Calculated properties

## Sc4Pt2AgZn (space group R-3m), (11-20) surface, 11.6 Å film
PBEsol results
surface energy per unit area: 1.31 J m-2

## Si<sub>2</sub>CGe (space group Cm, no. 8), neutral Ge-on-Si antisite defect (site 8 of 8), 48-atom host supercell
HSE06 results
mean density of states in a window of roughly ±0.4 eV centred on E<sub>F</sub>: 0.120 states/eV per atom

## LiFe<sub>2</sub>P<sub>2</sub> (space group Fmmm, no. 69)
PBEsol results
mean density of states in a window of roughly ±0.4 eV centred on E<sub>F</sub>: 0.633 states/eV per atom

## MnFeAu<sub>4</sub>Ag<sub>12</sub> (space group P-1, no. 2)
PBEsol results
density: 12.37 g/cm3
mean nearest-neighbor separation: 2.787 angstrom
cell length a: 6.499 angstrom
b: 7.478 angstrom
c: 7.478 angstrom
mean bond length at the Mn site for 12-fold coordination: 2.833 angstrom

## TiCoAl (space group P6<sub>3</sub>/mmc, no. 194)
r2SCAN results
enthalpy of formation: -0.46 eV per atom

## Pd3Te4 (space group C2/m)
SevenNet-0 (machine-learned potential) results
enthalpy of formation: -0.39 eV per atom

## YAuSi (space group P31m, no. 157), neutral vacant Y site, 27-atom host supercell
LDA results
mean density of states in a window of roughly ±0.4 eV centred on E<sub>F</sub>: 0.366 states/eV per atom

## Cu2HgSiS2Se2 (space group C2), V substituting for Si, 1 in 4
r2SCAN+D3(BJ)-ATM results
substitution energy E<sub>sub</sub>: -0.44 eV

## Pt<sub>4</sub>Se<sub>5</sub>STe<sub>2</sub> (space group P1, no. 1)
rVV10 results
enthalpy of formation: -0.35 eV per atom

## Ag<sub>2</sub>In<sub>2</sub>Te<sub>3</sub>Se (space group Pc, no. 7)
PET-OMat-S (machine-learned potential) results
enthalpy of formation: -0.33 eV per atom

## TaRuGe (space group P-6m2), (11-20) surface, 6.4 Å film
r2SCAN+rVV10 results
remark: doubtful: it includes the strain energy of another functional's geometry
surface energy per unit area: 2.60 J m-2

## (001)-oriented InGa<sub>2</sub>AlS<sub>6</sub> surface (space group C2/c, no. 15), 9.3 Å thick
LDA results
remark: doubtful: it includes the strain energy of another functional's geometry
surface energy per unit area: 0.59 J m-2